Calculated properties

UNiGa in P-62m, no. 189 was studied in SevenNet-l3i5 (machine-learned potential), where its bulk modulus equals 107 GPa.
Within PBEsol+D3(BJ), BAl3P3As in P3m1 is found to have a bulk modulus of 95 GPa.